Simulation summary

Q: What does PBE0-D3(BJ)//ωB97X-D3(BJ) give for gaseous BeMe (name: methylberyllium) (remark: not checked against measurements)?
A: The IE_v is 7.95 eV, the adiabatic ionization energy is 7.93 eV, the vertical electron affinity EA_v is 0.45 eV, the adiabatic EA is 0.49 eV and the negative-ion vertical detachment energy is 0.48 eV.

Q: What does PBE0-D3(BJ)//ωB97X-D3(BJ) give for gaseous GeF4(OMe2) (name: (dimethyl ether)tetrafluorogermanium) (remark: not checked against measurements)?
A: The IE_v is 11.55 eV, the adiabatic ionization potential (cation consists of loosely bound fragments) is 9.79 eV, the electron affinity (adiabatic, anion in loosely held pieces) is 1.36 eV and the VDE (fragmented anion, loosely held together) is 3.94 eV.

Task: estimate the CCSD(T)//ωB97X-D3(BJ) result for gaseous SiHF3 (name: trifluorosilane).
Answer: IE_v 14.59 eV and adiabatic ionization energy 12.94 eV

Q: What does ωB97M-V//ωB97X-D3(BJ) give for gaseous FNO2 (name: nitryl fluoride) (remark: not checked against measurements)?
A: The IE_v is 13.57 eV, the adiabatic ionization potential (cation consists of loosely bound fragments) is 11.93 eV and the AEA (highly stretched anion) is 1.78 eV.

Q: What does ωB97M-V//ωB97X-D3(BJ) give for gaseous InO2 (name: indium dioxide) (remark: not checked against measurements)?
A: The IE_v is 9.66 eV, the vertical electron affinity EA_v is 3.40 eV, the adiabatic EA is 3.54 eV and the negative-ion vertical detachment energy is 3.69 eV.

Task: estimate the ωB97M-V//ωB97X-D3(BJ) result for gaseous Ru(O2CH) (name: (formato)ruthenium) (remark: not checked against measurements).
Answer: IE_v 8.30 eV, adiabatic ionization energy 7.81 eV and adiabatic EA 0.95 eV

Task: estimate the B2GP-PLYP-D3(BJ)//ωB97X-D3(BJ) result for gaseous MnMe(CO)2 (name: dicarbonyl(methyl)manganese) (remark: not checked against measurements; spin-contaminated).
Answer: IE_v 6.69 eV, adiabatic ionization energy 6.14 eV, vertical electron affinity EA_v 0.58 eV, adiabatic EA 1.16 eV and negative-ion vertical detachment energy 1.64 eV

Task: estimate the r2SCAN-D4//ωB97X-D3(BJ) result for gaseous SiOFBr (name: bromofluorooxosilicon) (remark: this method's mean absolute error is over its lab check's limit).
Answer: IE_v 11.12 eV

Q: What does B2GP-PLYP-D3(BJ)//ωB97X-D3(BJ) give for gaseous Mo(NtBu)2(OH)2 (name: bis(tert-butylimido)dihydroxomolybdenum) (remark: not checked against measurements; spin-contaminated)?
A: The IE_v is 8.93 eV and the adiabatic ionization energy is 8.03 eV.

Task: estimate the r2SCAN-D4//ωB97X-D3(BJ) result for gaseous InH(NMe2) (name: (dimethylamido)hydridoindium) (remark: not checked against measurements).
Answer: IE_v 7.64 eV, adiabatic ionization energy 6.57 eV, vertical electron affinity EA_v 1.06 eV, adiabatic EA 1.60 eV and negative-ion vertical detachment energy 1.81 eV

Task: estimate the CCSD(T)//ωB97X-D3(BJ) result for gaseous AsMe2(SMe) (name: (methanethiolato)dimethylarsine) (remark: not checked against measurements).
Answer: IE_v 8.53 eV and adiabatic ionization energy 7.99 eV

Q: What does B2GP-PLYP-D3(BJ)//ωB97X-D3(BJ) give for gaseous In(NMe2) (name: (dimethylamido)indium) (remark: not checked against measurements)?
A: The IE_v is 7.40 eV, the adiabatic ionization energy is 6.87 eV and the vertical electron affinity EA_v is 0.02 eV.

Q: What does r2SCAN-D4//ωB97X-D3(BJ) give for gaseous PH2(NEtMe) (name: (ethylmethylamino)phosphine) (remark: not checked against measurements)?
A: The IE_v is 8.29 eV and the adiabatic ionization energy is 7.47 eV.

Q: What does PBE0-D3(BJ)//ωB97X-D3(BJ) give for gaseous ZnEt(iBu) (name: ethyl(isobutyl)zinc)?
A: The IE_v is 8.30 eV.

Task: estimate the PBE0-D3(BJ)//ωB97X-D3(BJ) result for gaseous NFBr2 (name: dibromofluoroamine).
Answer: IE_v 10.32 eV

Q: What does B2GP-PLYP-D3(BJ)//ωB97X-D3(BJ) give for gaseous Ta(SH)4 (name: tetrakis(sulfanyl)tantalum) (remark: not checked against measurements)?
A: The IE_v is 7.17 eV and the adiabatic ionization energy is 6.70 eV.

Q: What does CCSD(T)//ωB97X-D3(BJ) give for gaseous IrF2Cl2 (name: dichlorodifluoroiridium) (remark: not checked against measurements)?
A: The IE_v is 11.36 eV, the vertical electron affinity EA_v is 4.38 eV, the adiabatic EA is 4.58 eV and the negative-ion vertical detachment energy is 4.76 eV.

Q: What does B2GP-PLYP-D3(BJ)//ωB97X-D3(BJ) give for gaseous AsH(OH) (name: hydrido(hydroxo)arsenic) (remark: not checked against measurements)?
A: The IE_v is 8.35 eV, the adiabatic ionization energy is 8.27 eV, the vertical electron affinity EA_v is 0.55 eV, the adiabatic EA is 0.87 eV and the negative-ion vertical detachment energy is 1.08 eV.

Task: estimate the B2GP-PLYP-D3(BJ)//ωB97X-D3(BJ) result for gaseous RuMeCl2 (name: dichloro(methyl)ruthenium) (remark: not checked against measurements).
Answer: IE_v 9.23 eV, vertical electron affinity EA_v 2.37 eV, adiabatic EA 2.51 eV and negative-ion vertical detachment energy 2.66 eV

Task: estimate the ωB97M-V//ωB97X-D3(BJ) result for gaseous SiH2Ph (name: dihydrido(phenyl)silicon) (remark: not checked against measurements).
Answer: IE_v 7.41 eV, adiabatic ionization energy 6.67 eV, vertical electron affinity EA_v 1.04 eV, adiabatic EA 1.53 eV and negative-ion vertical detachment energy 1.97 eV

Q: What does PBE0-D3(BJ)//ωB97X-D3(BJ) give for gaseous Si(CH2tBu)(OMe)3 (name: trimethoxy(neopentyl)silane) (remark: not checked against measurements)?
A: The IE_v is 9.35 eV and the adiabatic ionization energy is 8.65 eV.

Q: What does r2SCAN-D4//ωB97X-D3(BJ) give for gaseous CrO(OH) (name: hydroxooxochromium) (remark: not checked against measurements; the double hybrid and the other functionals disagree)?
A: The IE_v is 8.80 eV and the negative-ion vertical detachment energy is 1.49 eV.

Task: estimate the PBE0-D3(BJ)//ωB97X-D3(BJ) result for gaseous MoCpCl(CO) (name: carbonylchloro(cyclopentadienyl)molybdenum) (remark: not checked against measurements).
Answer: IE_v 7.40 eV, vertical electron affinity EA_v 1.23 eV, adiabatic EA 1.49 eV and negative-ion vertical detachment energy 1.82 eV

Q: What does ωB97M-V//ωB97X-D3(BJ) give for gaseous MoCl3Br (name: bromotrichloromolybdenum) (remark: not checked against measurements)?
A: The IE_v is 9.02 eV, the adiabatic ionization energy is 8.87 eV, the vertical electron affinity EA_v is 2.15 eV, the adiabatic EA is 2.96 eV and the negative-ion vertical detachment energy is 3.66 eV.